## trigonal Ga2GeSb2Te7 (P-3m1)
rVV10 results
ΔE_f: -0.12 eV/atom

## Cd4Mg2Se3STe2 (C2)
HSE06 results
ΔE_f: -0.89 eV/atom